| formula | symmetry | functional | result |
|---|---|---|---|
| SrInSnH | P3m1 | r²SCAN with spin–orbit coupling | valence spin splitting 0.00 meV; conduction spin splitting 15 meV |
| 24R-SiC | R3m | r²SCAN with spin–orbit coupling | valence spin splitting 0.00 meV; conduction spin splitting 0.00 meV |
| C11H16BNO4 | P21, No. 4 | r²SCAN with spin–orbit coupling | valence spin splitting 0.00 meV; conduction spin splitting 0.00 meV |
| Hg2SICl | C2/m, No. 12 | r²SCAN with spin–orbit coupling | valence spin splitting 0.00 meV; valence spin splitting coefficient α 0.00 eV Å; conduction spin splitting 0.00 meV; conduction spin splitting coefficient α 0.00 eV Å |